First-principles data

cubic OsAl (Pm-3m), Zr diffusion via vacancies, on Al's site, paired with a vacancy of Al | optB86b-vdW on r²SCAN geometries (remark: not checked against measurements; in the lowest pair an atom of Os has filled the Al vacancy and left its own site empty) | impurity–vacancy binding energy (positive if attractive): 0.23 eV
initially bare Si0.5Ge0.5(100), with buckled dimers (p(2×2)), after adsorbing 9.8 Cl per nm², removal of one surface atom as SiCl4(g), 1.23 nm² cell | r²SCAN+rVV10 (remark: not checked against measurements; a rebuilt layer, which a real surface needn't reach; an upper bound; one random arrangement of the alloy) | removal energy of the most easily removed site found, with surface species providing any ligands: 1.33 eV
gaseous Si(OH)(OEt)2, name: diethoxo(hydroxo)silicon | binary-encounter-Bethe (BEB) theory on G0W0 levels//ωB97X-D3(BJ) (remark: not checked against measurements) | total electron-impact ionization cross section Q_ion(50 eV): 18.5 Å² | total electron-impact ionization cross section Q_ion(70 eV): 20.0 Å² | total electron-impact ionization cross section Q_ion(100 eV): 19.8 Å² | total electron-impact ionization cross section Q_ion(200 eV): 16.0 Å² | total electron-impact ionization cross section Q_ion(500 eV): 9.58 Å² | total electron-impact ionization cross section Q_ion(1000 eV): 5.84 Å²
hydroxylated monoclinic HfO2(-111), with 2.3 terminal OH, 2.3 bridging OH and 2.3 H2O per nm², reaction O-H* + AlMe2(OiPr) → O-AlMe(OiPr)* + CH4 (first ligand exchange), 1.31 nm² cell | transition-state theory on HSE06-D3(BJ)//r²SCAN+rVV10 (remark: r2SCAN+rVV10 missed its lab check on barriers; other bonds change too) | log10 of the rate coefficient in s⁻¹ for crossing the barrier out of the adsorbed state at 100 °C: 4.5 | log10 of the rate coefficient in s⁻¹ for crossing the barrier out of the adsorbed state at 200 °C: 6.2 | log10 of the rate coefficient in s⁻¹ for crossing the barrier out of the adsorbed state at 300 °C: 7.3 | log10 of the rate coefficient in s⁻¹ for crossing the barrier out of the adsorbed state at 400 °C: 8.1
wurtzite-type CaO supercell (16 f.u.) with 2 Zn substituting for Ca, one quasi-random cell, stress-free, space group Pm | HSE06 on r²SCAN+rVV10 geometries (remark: not checked against measurements; the wurtzite cell's phonons weren't tested) | computed band-gap energy: 4.36 eV
first intermediate in the aqueous oxidation of the Si-Si bond of SiH2(NH2)-SiH3 (a cluster model of silicon-rich nitride) by HO2⁻, 3 further explicit waters, etchant at 1 mol/L, multistep oxidation; at this point: with the bond whole | ωB97M-V/SMD//B3LYP-D4 | Si(central)–Si(leaving) Wiberg index: 0.96 | intrinsic atomic orbital (IAO) charge on the Si center: 0.71 e | IAO charge on the leaving Si: 0.47 e
OH-covered wurtzite ZnO(0001) with 5.6 bridging OH groups per nm², reaction OH* + phenol → OPh* + H2O (surface group's replacement), 1.08 nm² cell | rev-vdW-DF2//r²SCAN+rVV10 (remark: not checked against measurements; the polar slab has an unscreened field) | adsorption energy prior to reaction, negative for binding: -0.88 eV | reaction energy at the most stable site found, from separated reactants to separated products: -0.45 eV
amorphous In-Ga-Zn oxide (In:Ga:Zn = 1:3:6), O atom (bonded to 2 Ga and 1 Zn; 3.72 Å from the defect) at interstitial H (charge +1; as a hydroxyl; nearest metals Zn at 2.3 Å, Zn at 2.4 Å, Zn at 2.5 Å, Ga at 2.8 Å and Zn at 2.8 Å) | LAK on r²SCAN geometries (remark: such values missed their lab check; a learned potential made the glass) | ¹⁷O C_Q: 4.65 MHz
a-Ga-Zn-O (cation ratio Ga:Zn = 1:2), O atom (bonded to 4 Zn; 3.94 Å from the defect) at an O vacancy holding one H (charge +1; as H on metal; the missing O was bonded to 1 Ga and 3 Zn; nearest metals Ga at 1.8 Å, Zn at 2.3 Å, Zn at 2.4 Å, Zn at 2.5 Å and Zn at 3.6 Å) | HSE06 on r²SCAN geometries (remark: such values missed their lab check; a learned potential made the glass) | ¹⁷O C_Q: -1.84 MHz
Q³ α-cristobalite SiO2(101) surface (4.9 SiOH nm⁻²), band of the Si-O stretch of OH bonded to Si (mixed with the bend of OH bonded to Si; motion of the slab's own bonds; 5 modes per cell) at the reacting site before the step O-H* + RuCp2 → O-Ru(C5H5)* + CpH, 1.6 nm² cell | rev-vdW-DF2 (remark: such values missed their lab check in r2SCAN+rVV10) | intensity-weighted ⟨ν̃_harm⟩: 894 cm-1
perovskite BaTiO3 with 1 K for Ba and 1 Ta for Ti in 8 formula units, one quasi-random cell, stress-free, space group Cm | PBEsol (remark: not checked against measurements) | softest optical mode frequency at Γ (40 atoms per cell, LO-TO splitting not included): 96 cm-1 | highest zone-centre optical phonon frequency in the 40-atom cell without LO-TO splitting: 811 cm-1
ruthenium diffusion in bulk face-centered cubic iridium | r²SCAN (remark: this method missed its lab check) | energy penalty for substitutional occupancy by Ru relative to its most stable state there: 0.00 eV
heavily Br-doped ZnO (P6₃mc) at a doping level of 5.9×10²⁰ cm⁻³ (1.39% of O replaced), periodic array of neutral dopants, at the undoped r2SCAN lattice, no spin-orbit coupling | TASK on r²SCAN geometries (remark: not checked against measurements) | Fermi level relative to the conduction band minimum of the undoped host at the same electron concentration with a jellium background: 0.793 eV
single W interstitial in amorphous SiOₓ, x = 1.5, Fermi level at mid-gap | r²SCAN (remark: not checked against measurements; the glass is a bond-switching model; no lower charge was tried) | charge state with the lowest formation energy: 0.00 e
gaseous AsMe2(OiPr), name: isopropoxydimethylarsine | ωB97M-V//ωB97X-D3(BJ) | As 4p contribution to the hole orbital after ionisation without geometry relaxation: 47 % | O 2p contribution to the hole orbital after ionisation without geometry relaxation: 17 % | As 4s contribution to the hole orbital after ionisation without geometry relaxation: 13 % | C 2p contribution to the hole orbital after ionisation without geometry relaxation: 12 % | H 1s contribution to the hole orbital after ionisation without geometry relaxation: 7 % | root-mean-square radius of the orbital emptied on vertical ionisation: 1.8 Å
a Si vacancy with added 3 H near the interface of HfO2 on Si(001), 3.1 Å into the Si from interface 1, the upper (001) face of Si against HfO2 | HSE06 (remark: one site in one model; this method missed its lab check) | isotropic hyperfine coupling constant A_iso of the 29Si nucleus with the most spin density, charge state 0: -272.6 MHz
the reaction H2* → 2 H* on Mo(321) precovered with 2.7 CH2CHCH2 per nm², 1.11 nm² cell | r²SCAN+rVV10//rev-vdW-DF2 (remark: not checked against measurements) | reaction energy with each species adsorbed separately: -1.37 eV
hydroxylated C-type (bixbyite) Y2O3(111) with 3.1 bridging OH per nm², reaction OH* + MeOH → OMe* + H2O (surface group's replacement), 1.94 nm² cell | transition-state theory on r²SCAN+rVV10 (remark: not checked against measurements; the product isn't quite the equation's; the products lie above the transition state) | common logarithm of the rate coefficient in s⁻¹ for reaction from the adsorbed state at T = 100 °C: 8.5 | common logarithm of the rate coefficient in s⁻¹ for reaction from the adsorbed state at T = 200 °C: 9.5 | common logarithm of the rate coefficient in s⁻¹ for reaction from the adsorbed state at T = 300 °C: 10.1 | common logarithm of the rate coefficient in s⁻¹ for reaction from the adsorbed state at T = 400 °C: 10.5
clean (100) surface of TiN, C atom (in CH3AlCl; bonded to 3 H and Al) of the adsorbed product of the step AlMe2Cl → AlMeCl* + Me*, coverage 0.86 per nm² | PBEsol ΔSCF on r²SCAN+rVV10 geometries (remark: not checked against measurements; the program warned about the relaxation's electronic state; the product may have lower forms) | ΔBE(C 1s) vs. C bonded to 3 H and Al in AlMe2Cl(g) (adsorbate-free surface work function added): -2.87 eV
amorphous InGaZnO4 with a low mass density of 4.75 g cm⁻³, O atom (neighbours Ga at 1.83 Å (which has 4 O), Ga at 1.87 Å (4 O), Zn at 2.06 Å (4 O)), defect-free, quenched sample 5, 1 eV broadening, energy scale calibrated to ZnO's measured peak | LAK with a full core hole on r²SCAN geometries (remark: such values missed their lab check; a learned potential made the glass) | E_onset (O K-edge, σ = 0.25 Mb): 532.13 eV | centroid energy of the O K-edge absorption spectrum between 528 and 548 eV: 538.38 eV | O K-edge XAS peak position (1st of 2 peaks): 535.1 eV | position of the 2nd of 2 oxygen K-edge absorption peaks: 540.0 eV
Ni at the Σ5 (310)[001] symmetric tilt grain boundary in fcc Al, substituting for Al 1.3 Å from the boundary plane, one solute atom per 1.01 nm² | r²SCAN (remark: this method missed its lab check; may depend on the cell's size) | solute segregation energy, referenced to a substitutional site in bulk Al (negative values favour segregation): -0.39 eV
the aqueous equilibrium [Sb(HO2)(OH)5]⁻ ⇌ [Sb(O2)(OH)5]²⁻ + H⁺, ligand, in any protonation state: peroxide | PBE0-D3(BJ)/SMD//B3LYP-D4 with 12 explicit outer waters (remark: the same calculation in ωB97M-V/SMD missed its lab check; the method's mean absolute error on like measurements is 2.2 log units) | negative base-10 logarithm of the acid dissociation constant at 25 °C: 12.5
a-In-Zn-O (cation ratio In:Zn = 1:3), Zn atom (bonded to 5 O; 2.46 Å from the defect) at interstitial H (charge -1; as a hydroxyl; nearest metals Zn at 2.3 Å, Zn at 2.4 Å, Zn at 2.5 Å, Zn at 2.5 Å and Zn at 2.5 Å) | r²SCAN (remark: not checked against measurements; a learned potential made the glass; it may ionize in a larger cell; metals trap two of the electrons, and in HSE06 such forms are almost never as stable as charge +1; without the cell's charged background, about 0.2 eV higher per unit of positive charge; with the core hole its sign may differ) | initial-state contribution to the Zn 1s binding energy shift from the average over Zn atoms in the defect-free film: -0.03 eV | initial-state ΔBE(Zn 1s) vs. the same atom without the defect: 0.11 eV
missing nitrogen atom with 2 added hydrogen atoms near the GaN(0001)/Al2O3 interface, 6.2 Å into the GaN from interface 2, the N face, (000-1), of GaN against Al2O3 | r²SCAN (remark: one site in one model; one charge is only metastable; the same calculation in HSE06 missed its lab check) | E(+2/+1) − EV, with EV of GaN: -0.58 eV | E(+1/0) − EV, with EV of GaN: 2.72 eV | E(+1/-1) − EV, with EV of GaN: 2.59 eV | E(0/-1) − EV, with EV of GaN: 2.46 eV